Relaxed structures from a DFT study of an adlayer of CH3C on Al-terminated NiAl(100)

They can include metastable forms and reference structures, such as a clean host or a free molecule. Learned potentials proposed many of the starting structures, and made any amorphous part.

A slab (Al48C16H24Ni36), relaxed in rev-vdW-DF2 with the first 48 atoms held:
124
Lattice="10.3862 0 0 -3.9947 9.5872 0 0 0 25" pbc="T T F"
Al 1.997 0.4 6
Al 5.992 1.198 6
Al -0.399 1.997 6
Al 3.595 2.796 6
Al 7.59 3.595 6
Al 1.198 4.394 6
Al 5.193 5.193 6
Al -1.198 5.992 6
Al 2.796 6.791 6
Al 6.791 7.59 6
Al 0.399 8.389 6
Al 4.394 9.188 6
Ni 0 0 7.44
Ni 3.995 0.799 7.44
Ni 7.989 1.598 7.44
Ni 1.598 2.397 7.44
Ni 5.593 3.196 7.44
Ni -0.799 3.995 7.44
Ni 3.196 4.794 7.44
Ni 7.19 5.593 7.44
Ni 0.799 6.392 7.44
Ni 4.794 7.19 7.44
Ni -1.598 7.989 7.44
Ni 2.397 8.788 7.44
Al 1.997 0.4 8.881
Al 5.992 1.198 8.881
Al -0.399 1.997 8.881
Al 3.595 2.796 8.881
Al 7.59 3.595 8.881
Al 1.198 4.394 8.881
Al 5.193 5.193 8.881
Al -1.198 5.992 8.881
Al 2.796 6.791 8.881
Al 6.791 7.59 8.881
Al 0.399 8.389 8.881
Al 4.394 9.188 8.881
Ni 0 0 10.321
Ni 3.995 0.799 10.321
Ni 7.989 1.598 10.321
Ni 1.598 2.397 10.321
Ni 5.593 3.196 10.321
Ni -0.799 3.995 10.321
Ni 3.196 4.794 10.321
Ni 7.19 5.593 10.321
Ni 0.799 6.392 10.321
Ni 4.794 7.19 10.321
Ni -1.598 7.989 10.321
Ni 2.397 8.788 10.321
Al 6.76 7.514 11.709
Al 4.337 9.128 11.71
Al 1.995 0.491 11.788
Al 6.015 1.272 11.778
Al -0.308 2.027 11.785
Al 3.614 2.867 11.85
Al 7.556 3.545 11.75
Al -1.146 6.038 11.775
Al 0.361 8.339 11.753
Al 1.258 4.434 11.854
Al 5.146 5.184 11.854
Al 2.804 6.74 11.857
Ni 6.328 9.486 12.918
Ni 4.051 0.773 12.992
Ni -0.844 4.024 12.981
Ni 7.304 5.519 13.041
Ni 2.284 8.866 13.03
Ni 8.133 1.485 13.081
Ni -1.758 8.069 13.087
Ni 4.826 7.235 13.226
Ni 5.62 3.288 13.368
Ni 0.852 6.447 13.36
Ni 1.755 2.602 13.528
Ni 3.316 4.921 13.89
Al 1.932 0.434 14.723
Al -0.353 1.959 14.724
Al 7.662 3.189 14.702
Al -0.009 8.305 14.721
Al 5.524 5.392 14.786
Al 2.848 7.163 14.757
Al 6.81 7.828 14.805
Al 4.596 9.306 14.806
Al 3.895 2.363 14.873
Al 0.635 4.518 14.872
Al 5.885 0.641 15.134
C 2.407 3.708 15.205
Al -1.709 5.691 15.167
C 5.869 2.655 15.464
C 0.16 6.462 15.464
C 0.093 0.154 15.704
C 3.713 0.422 15.776
C -1.065 3.599 15.788
C 6.901 6.227 16.003
C 3.056 8.772 15.967
C 2.518 3.456 16.739
C 5.766 3.222 16.913
C 0.791 6.358 16.884
H 1.897 6.439 16.903
H 5.153 4.14 17.005
H 3.338 2.804 17.086
H 1.603 2.993 17.141
C 0.171 0.242 17.254
C 3.66 0.258 17.323
C -1.147 3.505 17.341
H 6.742 3.482 17.34
H 2.674 4.41 17.27
H 0.554 5.407 17.392
C 6.791 6.385 17.528
C 3.159 8.732 17.501
H 0.604 1.196 17.596
H 5.313 2.486 17.6
H 0.431 7.156 17.553
H -0.72 8.852 17.614
H 9.568 0.161 17.726
H 8.655 2.628 17.671
H -3.197 9.035 17.683
H 4.649 0.359 17.8
H 2.996 0.986 17.815
H -0.165 3.409 17.83
H -1.624 4.392 17.792
H 5.895 6.96 17.825
H 3.96 8.055 17.85
H 7.371 0.14 17.931
H -2.726 6.916 17.957
H 2.232 8.385 17.983
H 6.728 5.422 18.06

A slab (Al48C16H24Ni36), relaxed in rev-vdW-DF2 with the first 48 atoms held:
124
Lattice="10.3862 0 0 -3.9947 9.5872 0 0 0 25" pbc="T T F"
Al 1.997 0.4 6
Al 5.992 1.198 6
Al -0.399 1.997 6
Al 3.595 2.796 6
Al 7.59 3.595 6
Al 1.198 4.394 6
Al 5.193 5.193 6
Al -1.198 5.992 6
Al 2.796 6.791 6
Al 6.791 7.59 6
Al 0.399 8.389 6
Al 4.394 9.188 6
Ni 0 0 7.44
Ni 3.995 0.799 7.44
Ni 7.989 1.598 7.44
Ni 1.598 2.397 7.44
Ni 5.593 3.196 7.44
Ni -0.799 3.995 7.44
Ni 3.196 4.794 7.44
Ni 7.19 5.593 7.44
Ni 0.799 6.392 7.44
Ni 4.794 7.19 7.44
Ni -1.598 7.989 7.44
Ni 2.397 8.788 7.44
Al 1.997 0.4 8.881
Al 5.992 1.198 8.881
Al -0.399 1.997 8.881
Al 3.595 2.796 8.881
Al 7.59 3.595 8.881
Al 1.198 4.394 8.881
Al 5.193 5.193 8.881
Al -1.198 5.992 8.881
Al 2.796 6.791 8.881
Al 6.791 7.59 8.881
Al 0.399 8.389 8.881
Al 4.394 9.188 8.881
Ni 0 0 10.321
Ni 3.995 0.799 10.321
Ni 7.989 1.598 10.321
Ni 1.598 2.397 10.321
Ni 5.593 3.196 10.321
Ni -0.799 3.995 10.321
Ni 3.196 4.794 10.321
Ni 7.19 5.593 10.321
Ni 0.799 6.392 10.321
Ni 4.794 7.19 10.321
Ni -1.598 7.989 10.321
Ni 2.397 8.788 10.321
Al 6.757 7.514 11.71
Al 0.366 8.338 11.75
Al 4.336 9.13 11.708
Al 1.989 0.495 11.784
Al 6.014 1.265 11.775
Al -0.314 2.031 11.788
Al 7.559 3.541 11.753
Al 1.257 4.438 11.85
Al -1.14 6.041 11.778
Al 3.609 2.867 11.855
Al 5.144 5.181 11.857
Al 2.806 6.744 11.853
Ni 6.322 9.489 12.918
Ni 4.039 0.769 12.981
Ni -0.844 4.037 12.992
Ni 7.306 5.518 13.03
Ni 2.285 8.864 13.041
Ni 8.125 1.48 13.087
Ni -1.757 8.078 13.081
Ni 4.822 7.238 13.225
Ni 5.623 3.267 13.361
Ni 0.873 6.452 13.368
Ni 1.727 2.622 13.529
Ni 3.267 4.953 13.889
Al 1.945 0.428 14.722
Al -0.342 1.95 14.723
Al 7.67 3.186 14.72
Al -0.003 8.299 14.703
Al 5.517 5.385 14.756
Al 2.853 7.173 14.786
Al 6.823 7.821 14.805
Al 4.607 9.297 14.805
Al 3.926 2.324 14.872
Al 0.683 4.504 14.874
Al -1.673 5.679 15.135
Al 5.911 0.612 15.166
C 2.498 3.649 15.205
C 5.904 2.633 15.463
C 0.193 6.438 15.464
C 0.107 0.145 15.703
C 3.731 0.402 15.787
C -1.038 3.589 15.776
C 6.921 6.195 15.968
C 3.094 8.766 16.004
C 2.223 3.656 16.739
C 5.565 3.176 16.883
H 5.212 4.227 16.901
C 0.753 6.561 16.914
H 1.837 6.351 17.007
H 2.152 2.634 17.143
H 1.302 4.159 17.085
C 0.163 0.251 17.254
C 3.677 0.291 17.34
C -1.173 3.475 17.323
H 3.04 4.172 17.269
H 0.615 7.561 17.343
H 4.779 2.591 17.391
C 6.842 6.279 17.501
C 3.278 8.725 17.529
H 0.859 1.034 17.593
H 8.453 2.728 17.611
H 6.44 3.152 17.552
H 0.25 5.856 17.599
H 9.57 0.499 17.687
H -3.5 8.902 17.724
H -0.9 9 17.671
H 4.679 0.195 17.792
H 3.207 1.159 17.828
H -0.243 3.155 17.819
H -1.474 4.424 17.799
H 5.912 6.767 17.846
H 4.15 8.116 17.828
H -2.706 6.856 17.932
H 7.433 0.145 17.957
H 6.868 5.29 17.986
H 2.411 8.301 18.059

A slab (Al48C16H24Ni36), relaxed in rev-vdW-DF2 with the first 48 atoms held:
124
Lattice="10.3862 0 0 -3.9947 9.5872 0 0 0 25" pbc="T T F"
Al 1.997 0.4 6
Al 5.992 1.198 6
Al -0.399 1.997 6
Al 3.595 2.796 6
Al 7.59 3.595 6
Al 1.198 4.394 6
Al 5.193 5.193 6
Al -1.198 5.992 6
Al 2.796 6.791 6
Al 6.791 7.59 6
Al 0.399 8.389 6
Al 4.394 9.188 6
Ni 0 0 7.44
Ni 3.995 0.799 7.44
Ni 7.989 1.598 7.44
Ni 1.598 2.397 7.44
Ni 5.593 3.196 7.44
Ni -0.799 3.995 7.44
Ni 3.196 4.794 7.44
Ni 7.19 5.593 7.44
Ni 0.799 6.392 7.44
Ni 4.794 7.19 7.44
Ni -1.598 7.989 7.44
Ni 2.397 8.788 7.44
Al 1.997 0.4 8.881
Al 5.992 1.198 8.881
Al -0.399 1.997 8.881
Al 3.595 2.796 8.881
Al 7.59 3.595 8.881
Al 1.198 4.394 8.881
Al 5.193 5.193 8.881
Al -1.198 5.992 8.881
Al 2.796 6.791 8.881
Al 6.791 7.59 8.881
Al 0.399 8.389 8.881
Al 4.394 9.188 8.881
Ni 0 0 10.321
Ni 3.995 0.799 10.321
Ni 7.989 1.598 10.321
Ni 1.598 2.397 10.321
Ni 5.593 3.196 10.321
Ni -0.799 3.995 10.321
Ni 3.196 4.794 10.321
Ni 7.19 5.593 10.321
Ni 0.799 6.392 10.321
Ni 4.794 7.19 10.321
Ni -1.598 7.989 10.321
Ni 2.397 8.788 10.321
Al 1.939 0.344 11.714
Al 5.994 1.227 11.72
Al 3.621 2.81 11.72
Al 0.371 8.314 11.714
Al -0.4 2.08 11.783
Al 1.182 4.336 11.77
Al 2.873 6.822 11.783
Al 4.347 9.15 11.77
Al 7.61 3.696 11.875
Al 5.279 5.251 11.874
Al -1.229 5.993 11.86
Al 6.803 7.562 11.86
Ni 3.942 0.72 12.921
Ni 10.25 0.098 13.019
Ni 7.985 1.624 13.034
Ni 3.222 4.799 13.035
Ni 0.941 6.303 13.019
Ni 1.722 2.282 13.088
Ni 5.57 3.163 13.138
Ni 2.243 8.858 13.088
Ni -1.543 8.074 13.262
Ni -0.8 4.078 13.427
Ni 4.869 7.221 13.428
Ni 7.348 5.829 13.765
Al 5.918 1.27 14.697
Al 3.69 2.755 14.699
Al 1.337 4 14.718
Al 3.976 9.164 14.718
Al 2.21 0.54 14.823
Al -0.798 6.161 14.768
Al 6.792 8.025 14.768
Al 0.447 8.64 14.822
Al 7.769 3.365 14.978
Al 4.912 5.27 14.978
Al -0.533 1.499 15.073
Al 2.388 6.477 15.074
C -0.428 3.469 15.474
C 4.166 7.331 15.476
C 6.801 5.007 15.599
C 4.104 0.963 15.717
C 7.697 1.335 15.724
C 3.065 4.423 15.724
C 0.642 0.041 15.968
C 0.589 7.001 15.968
C 7.263 5.7 16.892
C -0.545 3.786 16.992
H -2.025 5.772 16.997
H 6.91 6.742 16.996
C 4.505 7.345 16.994
C 4.211 1.111 17.26
C 7.663 1.279 17.282
C 3.026 4.366 17.282
H -0.22 4.798 17.259
H 5.317 8.033 17.259
H 8.829 3.658 17.412
H 4.773 6.361 17.413
C 0.82 0.071 17.498
H 4.788 2.007 17.544
C 0.547 7.176 17.497
H 7.168 0.364 17.649
H 0.099 3.093 17.563
H 2.381 3.549 17.646
H 3.619 7.677 17.565
H 4.714 0.255 17.73
H 3.227 1.207 17.741
H 8.669 1.293 17.73
H 7.111 2.129 17.717
H 4.025 4.192 17.718
H 2.642 5.295 17.732
H 6.907 5.169 17.799
H -0.399 7.637 17.836
H -2.393 8.956 17.839
H 1.12 1.07 17.861
H 1.359 7.83 17.863
H 0.65 6.233 18.058
H 6.298 9.4 18.058

A slab (Al48C18H27Ni36), relaxed in rev-vdW-DF2 with the first 48 atoms held:
129
Lattice="10.3862 0 0 -3.9947 9.5872 0 0 0 25" pbc="T T F"
Al 1.997 0.4 6
Al 5.992 1.198 6
Al -0.399 1.997 6
Al 3.595 2.796 6
Al 7.59 3.595 6
Al 1.198 4.394 6
Al 5.193 5.193 6
Al -1.198 5.992 6
Al 2.796 6.791 6
Al 6.791 7.59 6
Al 0.399 8.389 6
Al 4.394 9.188 6
Ni 0 0 7.44
Ni 3.995 0.799 7.44
Ni 7.989 1.598 7.44
Ni 1.598 2.397 7.44
Ni 5.593 3.196 7.44
Ni -0.799 3.995 7.44
Ni 3.196 4.794 7.44
Ni 7.19 5.593 7.44
Ni 0.799 6.392 7.44
Ni 4.794 7.19 7.44
Ni -1.598 7.989 7.44
Ni 2.397 8.788 7.44
Al 1.997 0.4 8.881
Al 5.992 1.198 8.881
Al -0.399 1.997 8.881
Al 3.595 2.796 8.881
Al 7.59 3.595 8.881
Al 1.198 4.394 8.881
Al 5.193 5.193 8.881
Al -1.198 5.992 8.881
Al 2.796 6.791 8.881
Al 6.791 7.59 8.881
Al 0.399 8.389 8.881
Al 4.394 9.188 8.881
Ni 0 0 10.321
Ni 3.995 0.799 10.321
Ni 7.989 1.598 10.321
Ni 1.598 2.397 10.321
Ni 5.593 3.196 10.321
Ni -0.799 3.995 10.321
Ni 3.196 4.794 10.321
Ni 7.19 5.593 10.321
Ni 0.799 6.392 10.321
Ni 4.794 7.19 10.321
Ni -1.598 7.989 10.321
Ni 2.397 8.788 10.321
Al 1.97 0.408 11.738
Al -0.332 2.015 11.745
Al 2.759 6.859 11.746
Al 6.815 7.524 11.749
Al 4.336 9.174 11.723
Al 5.983 1.233 11.84
Al 3.586 2.818 11.804
Al 7.569 3.604 11.849
Al 1.208 4.37 11.796
Al 5.267 5.165 11.805
Al -1.195 5.972 11.826
Al 0.4 8.374 11.79
Ni 3.901 0.781 13.016
Ni 8.131 1.557 13.016
Ni 3.213 4.889 13.004
Ni 4.778 7.205 13.037
Ni 6.363 9.545 13.004
Ni -0.755 3.949 13.113
Ni 0.849 6.357 13.14
Ni -1.627 8.019 13.096
Ni 1.62 2.318 13.328
Ni 5.494 3.237 13.363
Ni 2.213 8.902 13.355
Ni 7.399 5.47 13.47
Al 6.74 7.668 14.573
Al 4.467 9.238 14.605
Al 5.118 5.369 14.742
Al 2.888 6.87 14.677
Al 1.919 0.33 14.937
Al 3.505 3.167 14.89
Al -0.386 1.935 15.008
Al 7.11 2.344 14.982
Al 1.296 4.662 15.056
Al 4.919 0.38 15.187
Al -0.399 7.374 15.153
C 1.586 2.6 15.378
Al -1.62 4.666 15.371
C 2.761 8.729 15.446
C 6.863 5.915 15.484
C 6.309 9.459 15.537
C 5.202 2.325 15.584
C 3.334 5.181 15.724
C -0.069 5.673 16.127
C -0.659 9.115 16.091
C 8.595 2.805 16.153
C 1.687 2.328 16.924
C 5.389 2.878 17.038
C 7.236 5.97 16.983
C 2.474 8.835 16.967
C 6.079 9.057 17.037
H 5.853 3.875 17.067
H 5.388 8.201 17.145
H -2.449 6.785 17.221
H 6.156 0.251 17.32
H 1.12 1.448 17.265
H 2.714 2.166 17.282
C 3.4 5.37 17.273
H 1.697 8.139 17.313
H 7.691 5.051 17.403
H 1.284 3.184 17.485
H 3.387 8.612 17.544
H -3.375 8.748 17.529
H 9.649 0.292 17.629
H 6.036 2.226 17.645
H 4.442 2.966 17.591
H 6.336 6.138 17.599
H 2.968 6.331 17.58
C -0.655 9.212 17.634
C 8.604 2.615 17.685
H 4.433 5.364 17.652
C 0.07 5.702 17.666
H 2.861 4.593 17.838
H 3.916 0.493 18.004
H 8.179 1.642 17.987
H 0.978 6.218 18.011
H -0.771 2.654 18.117
H 0.114 4.69 18.104
H -0.206 8.331 18.116
H -1.659 9.325 18.07
H 8.011 3.369 18.23
H -0.774 6.204 18.166

A slab (Al48C18H27Ni36), relaxed in rev-vdW-DF2 with the first 48 atoms held:
129
Lattice="10.3862 0 0 -3.9947 9.5872 0 0 0 25" pbc="T T F"
Al 1.997 0.4 6
Al 5.992 1.198 6
Al -0.399 1.997 6
Al 3.595 2.796 6
Al 7.59 3.595 6
Al 1.198 4.394 6
Al 5.193 5.193 6
Al -1.198 5.992 6
Al 2.796 6.791 6
Al 6.791 7.59 6
Al 0.399 8.389 6
Al 4.394 9.188 6
Ni 0 0 7.44
Ni 3.995 0.799 7.44
Ni 7.989 1.598 7.44
Ni 1.598 2.397 7.44
Ni 5.593 3.196 7.44
Ni -0.799 3.995 7.44
Ni 3.196 4.794 7.44
Ni 7.19 5.593 7.44
Ni 0.799 6.392 7.44
Ni 4.794 7.19 7.44
Ni -1.598 7.989 7.44
Ni 2.397 8.788 7.44
Al 1.997 0.4 8.881
Al 5.992 1.198 8.881
Al -0.399 1.997 8.881
Al 3.595 2.796 8.881
Al 7.59 3.595 8.881
Al 1.198 4.394 8.881
Al 5.193 5.193 8.881
Al -1.198 5.992 8.881
Al 2.796 6.791 8.881
Al 6.791 7.59 8.881
Al 0.399 8.389 8.881
Al 4.394 9.188 8.881
Ni 0 0 10.321
Ni 3.995 0.799 10.321
Ni 7.989 1.598 10.321
Ni 1.598 2.397 10.321
Ni 5.593 3.196 10.321
Ni -0.799 3.995 10.321
Ni 3.196 4.794 10.321
Ni 7.19 5.593 10.321
Ni 0.799 6.392 10.321
Ni 4.794 7.19 10.321
Ni -1.598 7.989 10.321
Ni 2.397 8.788 10.321
Al 1.974 0.455 11.726
Al -0.339 1.998 11.726
Al 6.794 7.533 11.727
Al 4.341 9.168 11.727
Al 5.978 1.217 11.836
Al 3.6 2.805 11.807
Al 7.554 3.6 11.81
Al 1.205 4.402 11.807
Al 5.26 5.16 11.796
Al -1.176 5.986 11.836
Al 2.74 6.84 11.796
Al 0.418 8.358 11.81
Ni 3.912 0.766 13.043
Ni 8.107 1.574 13.016
Ni -0.798 3.906 13.043
Ni 3.227 4.84 13.021
Ni 4.789 7.183 13.048
Ni -1.665 8.088 13.016
Ni 6.377 9.566 13.021
Ni 1.602 2.402 13.308
Ni 5.539 3.223 13.342
Ni 0.845 6.352 13.342
Ni 7.354 5.491 13.373
Ni 2.24 8.901 13.373
Al 6.803 7.692 14.547
Al 4.484 9.238 14.547
Al 5.201 5.366 14.76
Al 2.953 6.866 14.76
Al 3.63 3.114 14.932
Al 1.478 4.549 14.933
Al 1.957 0.434 14.962
Al -0.352 1.974 14.962
Al 7.197 2.434 15.012
Al -0.521 7.58 15.013
Al 4.999 0.391 15.22
Al -1.562 4.765 15.22
C 1.709 2.565 15.412
C 6.961 5.957 15.482
C 2.821 8.717 15.482
C 6.339 9.508 15.466
C 5.319 2.304 15.666
C 0.08 5.796 15.667
C 3.442 5.165 15.768
C 8.722 2.942 16.124
C -0.638 9.183 16.125
C 6.046 9.068 16.948
C 1.601 2.399 16.975
C 7.354 6.021 16.983
H 5.436 8.149 17.016
C 2.728 9.105 16.983
C 5.46 2.816 17.134
C 0.498 6.122 17.136
H 7.204 0.485 17.208
H 5.945 3.801 17.21
H -2.326 6.839 17.207
H 1.219 6.949 17.213
H 1.019 1.523 17.302
C 3.551 5.33 17.318
H 2.589 2.289 17.444
H 1.116 3.267 17.445
H 7.802 5.101 17.4
H 1.706 9.163 17.4
H 9.487 0.251 17.504
H -3.415 8.859 17.505
H 6.464 6.209 17.608
H 3.244 8.356 17.608
H 6.066 2.122 17.738
H 4.496 2.91 17.656
C 8.838 2.967 17.662
H 0.957 5.268 17.656
H 4.595 5.314 17.663
H 3.131 6.286 17.662
H -0.376 6.413 17.741
C -0.659 9.301 17.662
H 3.03 4.546 17.89
H 3.779 0.659 18.021
H -0.844 3.738 18.021
H 9.207 2.019 18.083
H -1.677 9.28 18.084
H 7.882 3.173 18.171
H -0.105 8.496 18.171

A slab (Al48C18H27Ni36), relaxed in rev-vdW-DF2 with the first 48 atoms held:
129
Lattice="10.3862 0 0 -3.9947 9.5872 0 0 0 25" pbc="T T F"
Al 1.997 0.4 6
Al 5.992 1.198 6
Al -0.399 1.997 6
Al 3.595 2.796 6
Al 7.59 3.595 6
Al 1.198 4.394 6
Al 5.193 5.193 6
Al -1.198 5.992 6
Al 2.796 6.791 6
Al 6.791 7.59 6
Al 0.399 8.389 6
Al 4.394 9.188 6
Ni 0 0 7.44
Ni 3.995 0.799 7.44
Ni 7.989 1.598 7.44
Ni 1.598 2.397 7.44
Ni 5.593 3.196 7.44
Ni -0.799 3.995 7.44
Ni 3.196 4.794 7.44
Ni 7.19 5.593 7.44
Ni 0.799 6.392 7.44
Ni 4.794 7.19 7.44
Ni -1.598 7.989 7.44
Ni 2.397 8.788 7.44
Al 1.997 0.4 8.881
Al 5.992 1.198 8.881
Al -0.399 1.997 8.881
Al 3.595 2.796 8.881
Al 7.59 3.595 8.881
Al 1.198 4.394 8.881
Al 5.193 5.193 8.881
Al -1.198 5.992 8.881
Al 2.796 6.791 8.881
Al 6.791 7.59 8.881
Al 0.399 8.389 8.881
Al 4.394 9.188 8.881
Ni 0 0 10.321
Ni 3.995 0.799 10.321
Ni 7.989 1.598 10.321
Ni 1.598 2.397 10.321
Ni 5.593 3.196 10.321
Ni -0.799 3.995 10.321
Ni 3.196 4.794 10.321
Ni 7.19 5.593 10.321
Ni 0.799 6.392 10.321
Ni 4.794 7.19 10.321
Ni -1.598 7.989 10.321
Ni 2.397 8.788 10.321
Al 1.988 0.469 11.745
Al -0.38 1.976 11.738
Al 5.27 5.185 11.747
Al 6.801 7.531 11.723
Al 4.325 9.185 11.749
Al 5.972 1.194 11.826
Al 3.57 2.796 11.796
Al 7.576 3.591 11.79
Al 1.222 4.394 11.804
Al -1.163 5.997 11.84
Al 2.742 6.848 11.805
Al 0.416 8.373 11.849
Ni -0.78 3.902 13.015
Ni 3.277 4.846 13.005
Ni 4.813 7.182 13.037
Ni -1.688 8.105 13.016
Ni 6.363 9.546 13.005
Ni 3.935 0.821 13.113
Ni 8.028 1.583 13.095
Ni 5.542 3.23 13.14
Ni 1.519 2.388 13.326
Ni 7.367 5.468 13.356
Ni 0.876 6.316 13.363
Ni 2.205 8.933 13.468
Al 6.811 7.677 14.603
Al 4.486 9.173 14.572
Al 5.232 5.31 14.679
Al 2.988 6.791 14.743
Al -0.431 1.901 14.937
Al 1.577 4.455 14.892
Al 1.937 0.39 15.008
Al -0.569 7.467 14.982
Al 3.805 2.991 15.055
Al 6.962 2.469 15.151
Al -1.539 4.688 15.186
Al 4.933 0.302 15.371
C 1.79 2.466 15.377
C 6.996 5.908 15.447
C 2.821 8.612 15.484
C 6.306 9.463 15.534
C 0.146 5.698 15.585
C 3.5 5.072 15.726
C 5.264 2.122 16.124
C 8.669 2.898 16.09
C -0.714 9.015 16.154
C 1.502 2.454 16.924
C 7.207 5.686 16.967
C 0.585 6.083 17.04
C 2.733 8.979 16.983
C 6.027 9.093 17.033
H 1.326 6.895 17.069
H 5.498 8.128 17.14
H 7.212 0.353 17.219
H 0.907 1.593 17.266
H 0.958 3.341 17.283
H 6.867 4.7 17.315
C 3.651 5.206 17.275
H -2.132 5.786 17.317
H 1.71 9.048 17.405
H 9.384 0.249 17.531
H 2.447 2.412 17.484
H 6.65 6.442 17.544
C 8.758 2.939 17.633
H 1.033 5.243 17.592
H 4.705 5.18 17.581
H -0.265 6.426 17.648
H 3.235 8.214 17.599
H -3.435 9.009 17.621
C 5.239 2.265 17.663
H 3.246 6.157 17.654
C -0.889 8.953 17.686
H 3.143 4.41 17.841
H 5.38 3.301 18.005
H -1.05 3.806 18.003
H -1.621 8.186 17.992
H 2.753 0.315 18.118
H 4.282 1.932 18.101
H 9.249 2.056 18.069
H 7.772 3.014 18.117
H 6.018 1.669 18.166
H 0.037 8.698 18.229

A slab (Al48C18H27Ni36), relaxed in rev-vdW-DF2 with the first 48 atoms held:
129
Lattice="10.3862 0 0 -3.9947 9.5872 0 0 0 25" pbc="T T F"
Al 1.997 0.4 6
Al 5.992 1.198 6
Al -0.399 1.997 6
Al 3.595 2.796 6
Al 7.59 3.595 6
Al 1.198 4.394 6
Al 5.193 5.193 6
Al -1.198 5.992 6
Al 2.796 6.791 6
Al 6.791 7.59 6
Al 0.399 8.389 6
Al 4.394 9.188 6
Ni 0 0 7.44
Ni 3.995 0.799 7.44
Ni 7.989 1.598 7.44
Ni 1.598 2.397 7.44
Ni 5.593 3.196 7.44
Ni -0.799 3.995 7.44
Ni 3.196 4.794 7.44
Ni 7.19 5.593 7.44
Ni 0.799 6.392 7.44
Ni 4.794 7.19 7.44
Ni -1.598 7.989 7.44
Ni 2.397 8.788 7.44
Al 1.997 0.4 8.881
Al 5.992 1.198 8.881
Al -0.399 1.997 8.881
Al 3.595 2.796 8.881
Al 7.59 3.595 8.881
Al 1.198 4.394 8.881
Al 5.193 5.193 8.881
Al -1.198 5.992 8.881
Al 2.796 6.791 8.881
Al 6.791 7.59 8.881
Al 0.399 8.389 8.881
Al 4.394 9.188 8.881
Ni 0 0 10.321
Ni 3.995 0.799 10.321
Ni 7.989 1.598 10.321
Ni 1.598 2.397 10.321
Ni 5.593 3.196 10.321
Ni -0.799 3.995 10.321
Ni 3.196 4.794 10.321
Ni 7.19 5.593 10.321
Ni 0.799 6.392 10.321
Ni 4.794 7.19 10.321
Ni -1.598 7.989 10.321
Ni 2.397 8.788 10.321
Al 1.935 0.391 11.72
Al 3.574 2.855 11.661
Al 5.224 5.171 11.68
Al 5.972 1.162 11.784
Al -0.437 1.936 11.839
Al 7.631 3.539 11.827
Al 1.199 4.476 11.772
Al -1.194 6.01 11.845
Al 2.737 6.818 11.809
Al 6.826 7.569 11.776
Al 4.458 9.162 11.773
Al 0.43 8.423 11.889
Ni 3.804 0.995 12.988
Ni 1.577 2.451 13.032
Ni 5.564 3.191 12.998
Ni 4.833 7.094 13.005
Ni -0.711 3.967 13.1
Ni 3.289 4.785 13.072
Ni 7.13 5.521 13.139
Ni -1.613 8.059 13.116
Ni 7.932 1.467 13.245
Ni 2.593 8.8 13.302
Ni -3.829 9.468 13.352
Ni 0.604 6.537 13.481
Al 1.346 4.402 14.632
Al 2.95 6.705 14.666
Al 5.003 0.375 14.825
Al 3.642 2.913 14.761
Al 5.218 5.121 14.757
Al 4.642 8.915 14.778
Al 6.814 7.356 14.937
C 6.973 0.508 14.965
Al 2.087 0.657 15.008
Al -0.289 2.166 14.996
Al 6.942 2.649 15.146
Al -1.812 4.942 15.109
C 0.019 0.151 15.388
Al -0.594 7.566 15.366
C 1.233 6.196 15.484
C 1.787 2.686 15.601
C 4.766 6.983 15.638
C 5.23 3.437 15.879
C 8.685 3.169 16.027
C -2.174 6.601 16.129
C -0.374 9.417 16.092
C 7.191 0.249 16.534
H 8.229 0.11 16.889
H 2.627 8.948 16.852
C -3.75 9.464 16.911
C 0.916 6.248 16.995
H 6.813 1.09 17.143
C 1.722 2.798 17.16
C 4.549 6.78 17.177
H -2.691 9.446 17.217
H 0.291 5.408 17.333
H 6.21 8.515 17.262
C 5.142 3.484 17.425
H 3.878 5.931 17.384
H 0.402 7.162 17.359
H -0.224 0.672 17.516
H 2.026 3.797 17.511
H 0.713 2.629 17.558
C 8.679 3.183 17.576
H 1.846 6.22 17.587
C -0.164 9.569 17.614
H 2.375 2.071 17.659
C -2.329 6.491 17.659
H 5.486 6.556 17.702
H 4.108 7.656 17.679
H 4.134 3.739 17.785
H 3.935 1.029 17.929
H 5.403 2.524 17.902
H 5.82 4.236 17.857
H 8.817 2.176 18.01
H 7.735 3.563 17.991
H -0.916 3.811 18.017
H 7.271 5.777 17.95
H 0.753 9.066 17.971
H -2.589 7.448 18.139
H -1.417 6.139 18.163
H -0.988 9.144 18.216
